DFT results

Calculations on ordered HgSe0.5S0.5 (space group P-4m2, #115) with GGA-PBEsol yield a formation energy per atom of -0.18 eV atom⁻¹.
With PET-MAD-S 1.6+D3(BJ) (machine-learned potential), we obtain for ordered GaP0.5As0.5 (space group Cmm2, #35) (-3% uniaxial strain along [100]) a volume per atom of 20.8 Å³/atom.